DFT results

At the HSE06 on r²SCAN geometries level, a Zn atom (bonded to 3 O at 1.79 to 1.93 Å) in amorphous InGaZnO4 of low density (5.53 g/cm³) (defect-free, quenched sample 3) (remark: such values missed their lab check; a learned potential made the glass) shows a ⁶⁷Zn NQCC (C_Q) of 52.8 MHz.